Na3InCo2O6 [C2/m]
functional: DFT (r2SCAN)
remark: doubtful: it includes the strain energy of another functional's geometry
energy of mixing ΔE_mix (reference states: NaCoO2 and NaInO2, both in space group R-3m): 64.79 meV per atom